Relaxed structures from a DFT study of a Ga vacancy near the interface of SiO2 on GaN(1-100)

They can include metastable forms and reference structures, such as a clean host or a free molecule. Learned potentials proposed many of the starting structures, and made any amorphous part.

A periodic cell (Ga159H8N160O140Si70, charge -1, net moment 2 μB), relaxed in HSE06:
537
Lattice="12.7344 10.3688 0 -12.7344 10.3688 0 -0.7418 0.9081 25.2844" pbc="T T T"
N -1.837 4.7 0.42
N -1.852 15.082 0.402
Ga -1.825 2.728 0.601
N 4.572 4.831 0.632
Ga 1.39 8.06 0.608
N -1.891 9.894 0.633
N -11.272 10.035 0.609
N 1.487 10.032 0.589
Ga -1.797 13.076 0.593
N 1.419 15.121 0.639
N 4.582 15.2 0.63
Ga 1.398 18.413 0.608
Ga 1.405 2.792 0.696
N -5.015 4.607 0.701
N 1.395 4.742 0.676
Ga -4.988 8.017 0.71
Ga -1.798 7.954 0.655
Ga 7.738 8.011 0.706
N 10.856 9.887 0.653
Ga 1.38 13.145 0.659
N -5.019 14.977 0.7
Ga -1.805 18.299 0.656
Ga -8.177 8.055 0.811
Ga 4.549 8.053 0.809
N -8.114 10.01 0.839
N 4.632 10.005 0.831
Ga -8.138 13.242 0.808
Ga 4.593 13.235 0.786
N -5.04 9.979 0.912
N 7.705 9.982 0.914
Ga -4.991 13.055 0.947
Ga 7.737 13.061 0.942
N -0.208 12.555 1.419
Ga -0.248 15.769 1.39
Ga -0.213 0.232 1.506
Ga -3.391 5.365 1.548
Ga -0.25 5.43 1.474
Ga -0.209 10.687 1.49
Ga -3.388 15.719 1.549
N -0.222 2.182 1.581
Ga 2.967 5.477 1.597
N -3.385 7.307 1.633
N -0.184 7.375 1.588
Ga 2.966 15.846 1.584
N -3.391 17.677 1.63
N -0.181 17.744 1.577
Ga -6.561 5.421 1.654
Ga 6.173 5.418 1.654
N -6.573 7.363 1.694
N 2.919 7.414 1.673
N 6.158 7.363 1.691
Ga -9.746 10.65 1.699
Ga -3.376 10.589 1.724
Ga 9.351 10.576 1.729
Ga 2.984 10.652 1.685
N -3.332 12.527 1.721
N 9.409 12.521 1.729
N -9.754 12.599 1.69
N 2.993 12.602 1.67
N 2.924 17.79 1.675
Ga -6.582 10.638 1.843
Ga 6.149 10.632 1.839
N -6.625 12.575 1.834
N 6.119 12.572 1.83
N -0.221 15.417 3.324
Ga -0.224 2.82 3.418
N -3.383 4.768 3.42
N -0.23 4.781 3.352
N 2.969 4.807 3.438
Ga -0.209 8.02 3.419
N -0.211 9.97 3.363
N -3.391 15.141 3.418
N 2.982 15.183 3.431
Ga -0.203 18.355 3.423
N -0.205 20.328 3.381
Ga -3.359 2.818 3.522
Ga 2.966 2.852 3.507
Ga -9.785 8.026 3.502
Ga -6.567 8.003 3.528
Ga -3.375 7.981 3.468
Ga 2.94 8.018 3.499
Ga 6.158 7.993 3.526
Ga 9.35 7.96 3.468
N -3.375 9.923 3.522
N 9.353 9.923 3.53
N -9.766 9.981 3.506
N 2.968 9.971 3.494
Ga -3.292 13.171 3.528
Ga 2.992 13.238 3.46
N -6.586 15.169 3.495
N 6.16 15.166 3.495
N -6.581 9.949 3.616
N 6.149 9.945 3.613
Ga -6.581 13.216 3.609
Ga 6.158 13.216 3.602
Ga -1.787 5.419 4.346
Ga 1.349 5.43 4.339
N -1.771 2.173 4.413
N 1.354 2.2 4.382
Ga -4.959 5.422 4.39
Ga 4.547 5.439 4.401
N -8.189 7.386 4.428
N -4.966 7.362 4.423
N -1.774 7.361 4.391
N 1.353 7.378 4.413
N 4.538 7.384 4.428
N 7.761 7.36 4.424
Ga -11.381 10.612 4.373
Ga -4.944 10.611 4.447
Ga 1.327 10.577 4.354
Ga 10.965 10.582 4.383
Ga -1.761 10.661 4.377
N -4.972 12.563 4.443
N 7.779 12.55 4.449
Ga -4.965 15.776 4.388
Ga -1.821 15.76 4.369
Ga 1.39 15.799 4.359
Ga 4.559 15.811 4.4
N -1.781 17.733 4.397
N 1.368 17.754 4.422
Ga -8.187 10.617 4.459
Ga 4.532 10.612 4.452
Ga 7.77 10.59 4.453
N -1.852 12.525 4.506
N 1.574 12.487 4.521
N -8.203 12.571 4.46
N 4.547 12.571 4.455
Ga -1.794 2.825 6.235
Ga 1.363 2.833 6.217
N -4.972 4.781 6.233
N -1.798 4.78 6.201
N 1.363 4.788 6.193
N 4.558 4.794 6.242
Ga -1.777 8.013 6.229
Ga 1.366 8.011 6.25
N -1.779 9.949 6.231
N -11.366 9.974 6.218
N 1.363 9.962 6.218
N 10.951 9.96 6.228
Ga -1.805 13.183 6.229
N -4.973 15.152 6.237
N -1.801 15.158 6.22
N 1.362 15.165 6.204
N 4.558 15.164 6.24
Ga -1.781 18.372 6.235
Ga -8.184 8.018 6.266
Ga -4.97 8.015 6.254
Ga 4.543 8.016 6.265
Ga 7.757 8.003 6.257
N -8.187 9.968 6.278
N -4.97 9.963 6.276
N 4.541 9.968 6.274
N 7.758 9.958 6.279
Ga -8.179 13.208 6.273
Ga -4.956 13.189 6.264
Ga 1.339 13.219 6.275
Ga 4.547 13.208 6.27
Ga 7.766 13.197 6.269
Ga 1.372 18.389 6.255
Ga -3.377 5.42 7.15
Ga -0.218 5.423 7.145
Ga 2.95 5.43 7.136
N -9.785 12.564 7.148
Ga -6.569 15.791 7.149
Ga 2.955 15.802 7.143
Ga 6.167 15.796 7.148
N -0.216 2.189 7.157
N -6.583 7.377 7.167
N -3.368 7.368 7.157
N -0.2 7.37 7.207
N 2.951 7.381 7.204
N 6.145 7.376 7.168
Ga -9.784 10.61 7.161
Ga -6.576 10.609 7.157
Ga -3.361 10.614 7.151
Ga -0.214 10.602 7.154
Ga 2.939 10.607 7.157
Ga 6.146 10.604 7.157
Ga 9.362 10.6 7.156
N -6.574 12.566 7.168
N -3.396 12.564 7.229
N -0.222 12.559 7.186
N 2.954 12.566 7.164
N 6.16 12.563 7.163
N 9.356 12.557 7.183
Ga -3.382 15.783 7.161
Ga -0.226 15.798 7.152
N -3.372 17.741 7.162
N -0.198 17.751 7.208
N 2.955 17.754 7.205
Ga -0.207 20.972 7.157
Ga -0.224 2.834 8.979
N -3.381 4.781 8.996
N -0.222 4.79 8.992
N 2.952 4.794 8.972
Ga -6.589 8.017 9.001
Ga -3.363 8.018 8.981
Ga 6.141 8.014 9.002
N -9.779 9.97 8.992
N -6.588 9.966 8.984
N -3.382 9.97 8.993
N -0.205 9.963 8.996
N 2.954 9.97 8.992
N 6.143 9.965 8.983
N 9.352 9.97 8.991
Ga -9.775 13.204 8.967
Ga -6.568 13.207 8.991
Ga -3.4 13.203 9.038
Ga -0.232 13.203 8.996
Ga 2.961 13.204 8.98
Ga 6.164 13.208 8.989
Ga 9.343 13.201 9.017
N -6.566 15.162 8.995
N -3.384 15.156 9.011
N -0.221 15.164 8.999
N 2.954 15.164 8.977
N 6.17 15.161 8.991
Ga -3.366 18.382 8.987
N -0.205 20.334 8.993
Ga -0.183 8.016 9.052
Ga 2.953 8.024 9.054
Ga -0.181 18.385 9.057
Ga 2.957 18.394 9.057
N -1.802 2.199 9.939
N 1.368 2.177 9.861
Ga -4.965 5.406 9.931
Ga -1.806 5.412 9.947
Ga 4.556 5.439 9.873
Ga 1.368 5.454 9.905
N -4.969 7.358 9.859
N 7.762 7.36 9.862
Ga -11.356 10.581 9.933
Ga -8.182 10.594 9.903
Ga -4.995 10.625 9.871
Ga -1.791 10.608 9.908
Ga 1.376 10.581 9.934
Ga 4.548 10.591 9.903
Ga 7.736 10.622 9.869
Ga 10.945 10.608 9.906
N 1.369 12.548 9.871
N -8.171 12.555 9.868
N 4.569 12.553 9.871
N 7.74 12.579 9.949
Ga -4.969 15.775 9.939
Ga 1.369 15.823 9.91
Ga 4.56 15.809 9.874
N -8.183 7.39 9.979
N -1.782 7.365 9.951
N 4.548 7.39 9.98
N -5.004 12.58 9.97
N -1.805 12.569 9.959
Ga -1.807 15.781 9.954
N -1.782 17.737 9.953
N 1.399 7.398 10.08
N 1.401 17.769 10.081
Ga 1.375 2.871 11.635
Ga -4.961 8.035 11.64
Ga 7.771 8.036 11.643
Ga 1.376 13.24 11.643
N 1.359 4.834 11.716
N 4.559 4.803 11.678
N -8.203 9.959 11.725
N -5.014 9.978 11.672
N -1.787 9.953 11.726
N 4.531 9.958 11.726
N 7.72 9.98 11.67
N 10.947 9.955 11.723
Ga -8.182 13.214 11.664
Ga 4.555 13.214 11.667
N 1.362 15.204 11.721
N 4.562 15.171 11.678
Ga -1.795 2.849 11.772
N -4.947 4.776 11.795
N -1.83 4.796 11.802
Ga -8.158 8.024 11.84
Ga -1.778 8.006 11.769
Ga 4.574 8.024 11.841
N -11.35 9.933 11.758
N 1.385 9.932 11.761
Ga -5.025 13.202 11.822
Ga -1.796 13.217 11.787
Ga 7.714 13.202 11.808
N -4.949 15.146 11.805
N -1.828 15.167 11.81
Ga -1.778 18.376 11.771
Ga 1.409 8.012 12.009
Ga 1.41 18.382 12.01
N -9.787 12.597 12.517
N 2.952 12.596 12.521
N -0.166 2.147 12.61
N -6.483 7.332 12.606
N 6.249 7.334 12.608
N -3.415 7.421 12.647
Ga -3.411 10.581 12.589
Ga 9.324 10.583 12.586
N -3.4 12.515 12.649
N -0.163 12.516 12.62
N 9.337 12.516 12.635
Ga 6.148 15.745 12.647
N -3.415 17.794 12.647
Ga -0.215 5.369 12.745
Ga 2.982 5.41 12.652
Ga -6.601 10.545 12.662
Ga -0.204 10.546 12.691
Ga 6.133 10.545 12.66
Ga -9.774 10.615 12.712
Ga 2.96 10.614 12.714
N -6.649 12.508 12.73
N 6.093 12.508 12.723
Ga -6.591 15.745 12.652
Ga 2.985 15.778 12.653
Ga -0.203 20.915 12.688
Ga -3.393 5.441 12.809
Ga -0.214 15.739 12.751
Ga -3.393 15.813 12.811
N -0.243 7.323 12.905
N -0.243 17.694 12.906
N 3.103 7.368 13.103
N 3.103 17.737 13.101
H -3.371 12.78 13.633
H 9.365 12.787 13.618
Si 0.035 2.762 14.239
O -0.19 4.341 14.246
O 2.877 4.445 14.151
Si -6.361 7.965 14.249
Si 6.374 7.967 14.25
Si -3.518 8.18 14.249
O -6.639 9.533 14.182
O 6.096 9.536 14.182
O -3.574 9.772 14.185
O 9.159 9.777 14.183
H -9.851 10.283 14.195
H 2.888 10.283 14.198
Si 0.043 13.132 14.246
Si -9.847 13.23 14.157
Si 2.898 13.229 14.161
O -6.758 14.774 14.18
O 2.89 14.813 14.153
O 5.989 14.775 14.176
Si -3.518 18.554 14.249
O -0.229 9.613 14.265
Si -6.989 13.206 14.331
Si 5.758 13.207 14.326
O -0.178 14.711 14.252
O -0.228 19.986 14.263
Si -0.587 8.077 14.508
Si -0.587 18.45 14.508
O -3.282 5.045 14.591
O -3.262 15.425 14.592
O 1.503 2.3 14.778
O -8.472 12.722 14.819
O 1.512 12.67 14.783
O 4.276 12.721 14.818
O -7.522 7.077 14.939
O 5.213 7.079 14.941
Si 3.637 7.482 14.88
O -4.905 7.602 14.885
O 7.83 7.606 14.885
O -2.131 7.756 14.933
Si 3.636 17.85 14.876
O -2.13 18.133 14.934
O -1.085 1.933 15.053
O -1.082 12.308 15.059
O -6.084 12.529 15.449
O 6.669 12.532 15.44
O -9.043 8.914 15.675
O 3.693 8.914 15.68
O 2.853 6.45 15.838
O 0.158 7.388 15.756
O 2.85 16.82 15.833
O 0.158 17.76 15.754
Si -3.382 4.723 16.161
Si -3.374 15.099 16.159
O -4.842 4.152 16.517
O -4.835 14.519 16.489
Si -1.373 2.306 16.593
O -2.359 3.549 16.59
Si -1.366 12.685 16.598
O -2.347 13.933 16.599
Si -5.467 13.093 16.824
Si 7.261 13.089 16.829
O -4.483 11.878 17.142
O 8.24 11.872 17.157
O 0.023 2.729 17.268
O -3.123 5.881 17.256
Si -8.836 9.161 17.28
Si 3.899 9.162 17.285
O 0.036 13.104 17.264
O -3.138 16.258 17.257
Si 0.097 7.59 17.374
O -1.959 11.424 17.407
O 10.768 11.413 17.4
Si 0.095 17.958 17.372
Si 2.787 6.416 17.467
Si 2.784 16.785 17.463
O 0.403 9.163 17.58
O -9.94 10.29 17.641
O 2.796 10.293 17.644
O 0.401 19.531 17.583
O 1.246 6.588 17.923
O 1.245 16.957 17.921
O -9.103 7.705 17.954
O 3.631 7.707 17.957
O -7.45 9.627 17.998
O 5.283 9.627 18.009
O 3.419 5.1 18.148
O 6.286 13.34 18.073
O -6.422 13.361 18.079
O 3.414 15.465 18.141
O -1.249 7.29 18.188
Si -3.372 11.467 18.195
Si 9.362 11.468 18.2
O -1.253 17.658 18.183
Si -11.289 9.986 18.481
Si 1.444 9.99 18.481
Si -2.616 6.552 18.628
Si -2.621 16.924 18.628
Si 0.439 2.506 18.81
O -3.71 10.04 18.786
O 9.027 10.05 18.81
Si 0.437 12.879 18.809
O 1.658 3.459 19.107
O -3.79 7.533 19.134
O -11.915 11.335 19.057
O 0.819 11.339 19.055
O 1.652 13.834 19.121
O -3.79 17.91 19.138
Si 3.11 4.035 19.338
O -3.316 12.616 19.331
O 9.432 12.627 19.326
Si 3.102 14.414 19.343
O -8.57 13.197 19.384
O 4.157 13.208 19.407
Si -6.987 12.947 19.523
Si 5.738 12.944 19.529
Si -7.102 9.864 19.591
Si 5.625 9.858 19.605
O 1.847 9.011 19.673
O 1.852 19.376 19.673
O -0.766 2.941 19.77
Si -4.177 8.923 19.834
Si 8.556 8.925 19.847
O -6.681 11.402 19.815
O 6.032 11.4 19.835
O -0.779 13.314 19.752
O -2.301 5.621 19.939
O -2.305 15.993 19.935
O -5.793 8.999 20.036
O 6.942 9.002 20.05
Si -2.126 2.406 20.431
Si -2.13 12.773 20.427
O -8.42 9.597 20.513
O 4.31 9.572 20.526
O -6.341 13.788 20.749
O 6.406 13.79 20.742
O 3.124 4.691 20.802
Si -9.806 8.8 20.839
Si 2.918 8.778 20.839
O 3.111 15.092 20.796
O 3.333 7.24 20.904
O -1.828 11.289 20.948
O 3.353 17.637 20.932
O 10.895 11.291 20.959
O -4.564 5.332 21.163
O 5.48 5.814 21.231
O -3.309 9.123 21.199
O 9.426 9.118 21.214
O -4.569 15.698 21.151
O 5.483 16.182 21.226
Si -2.963 5.093 21.331
Si -2.969 15.462 21.325
O -2.629 3.513 21.483
Si 3.883 5.892 21.53
O -2.629 13.884 21.475
Si 3.888 16.273 21.534
Si -6.038 15.156 21.552
Si 6.699 15.157 21.55
O -0.683 8.997 21.784
Si -2.021 9.929 21.795
O -0.671 19.372 21.775
Si -2.017 20.293 21.798
O 2.051 9.129 22.14
O -10.672 9.177 22.136
O -2.381 5.771 22.714
O -2.394 16.15 22.704
Si 0.578 9.29 22.799
Si 0.586 19.676 22.791
O 3.478 5.8 23.104
O -12.42 10.889 23.119
O 0.333 10.876 23.118
O 3.489 16.168 23.108
O -6.019 15.044 23.171
O 6.709 15.045 23.17
O -2.224 10.446 23.299
O 10.535 10.435 23.31
O -4.556 11.01 23.824
O 8.224 11.033 23.839
O 2.669 11.208 23.83
O -4.458 6.597 23.948
O -7.326 11.055 23.898
O 5.451 11.056 23.894
O -10.113 11.25 23.862
O -4.472 16.983 23.94
Si -2.853 6.467 24.113
O -7.099 6.81 24.128
O 5.627 6.804 24.128
Si -2.868 16.841 24.104
O 0.561 18.815 24.15
O 0.547 8.427 24.157
Si -5.828 5.85 24.258
Si -3.027 11.41 24.284
Si 9.752 11.403 24.299
Si -11.641 11.66 24.274
Si 1.144 11.653 24.254
O -2.772 12.982 24.33
O 0.941 13.226 24.327
Si -5.832 16.219 24.259
O -2.64 2.596 24.375
O 0.786 2.852 24.376
Si 4.039 6.616 24.373
O -2.297 7.924 24.38
Si 4.047 16.987 24.374
O -2.304 18.302 24.366
O -9.247 8.096 24.529
O 3.483 8.094 24.527
H -5.701 8.709 24.484
H 7.031 8.725 24.476
Si 4.049 11.648 24.502
Si -8.712 11.665 24.515
O 4.104 13.24 24.541
O -8.685 13.257 24.548
Si -5.891 11.524 24.553
Si 6.873 11.53 24.556
O -5.835 13.095 24.669
O 6.972 13.101 24.665
H 0.685 5.989 24.997
H 0.731 16.362 24.96
